Simulation summary

| Compound | Symmetry | Case | Functional | Remark | Result |
|---|---|---|---|---|---|
| Pb4S2SeTe | Pm | - | DFT (LDA) | doubtful | hole effective mass m_h* harmonically averaged over directions 0.314 m₀ |
| ScHf2TaO8 | I-4 | - | SCAN | - | hole effective mass m_h* harmonically averaged over directions 1.735 m₀ |
| cubic cesium lead trichloride | Pm-3m | - | DFT-PBE | - | hole effective mass m_h* harmonically averaged over directions 0.219 m₀ |
| La2ScGaO6 | P4/mmm | - | DFT-r2SCAN | - | hole effective mass m_h* harmonically averaged over directions 0.794 m₀ |
| macedonite (PTO) | - | - | DFT-PBEsol | - | hole effective mass m_h* harmonically averaged over directions 0.469 m₀ |
| magnesium dichloride | P4_2/mnm | +2% (001) biaxial strain, out-of-plane dimension fixed | SCAN | - | hole effective mass m_h* harmonically averaged over directions 1.570 m₀; total energy per atom referenced to zero strain 5.146 meV atom⁻¹; mean in-plane stress σ_∥ (positive = tensile) 1.858 GPa |
| Mg2Zn2S3Se | Amm2 | biaxial ε_∥ = +1%, (100) plane | optB88-vdW | - | hole effective mass m_h* harmonically averaged over directions 0.506 m₀; total energy per atom referenced to zero strain 1.487 meV atom⁻¹; mean in-plane stress σ_∥ (positive = tensile) 1.054 GPa |
| CdZnSSe | P3m1 | +1.5% (0001) biaxial strain, out-of-plane dimension fixed | TASK | - | hole effective mass m_h* harmonically averaged over directions 0.489 m₀ |
| Rb3VSe4 | I-42m | - | DFT-PBE | doubtful | hole effective mass m_h* harmonically averaged over directions 2.888 m₀ |
| Al3BN4 | Cmc2_1 | - | DFT-PBE | - | hole effective mass m_h* harmonically averaged over directions 0.682 m₀ |
| NaLuS2 | R-3m | +2.4% shear strain between [1-100] and [11-20] | DFT-PBE | - | hole effective mass m_h* harmonically averaged over directions 0.557 m₀; total energy per atom referenced to zero strain 1.653 meV atom⁻¹; shearing stress 1.001 GPa |
| HfTi3O8 | Cmmm | - | DFT-PBEsol | - | hole effective mass m_h* harmonically averaged over directions 2.488 m₀ |